* CdSbS<sub>2</sub>Cl in Pnma, F-on-S substitution, multiplicity 4, Wyckoff letter c, fractional position 0.05, 0.25, 0.61: r²SCAN with HSE06 band edges (remark: further charges may be stable) ε(+/-) − E<sub>v</sub> 1.91 eV, E<sub>c</sub> − ε(+/-) 0.50 eV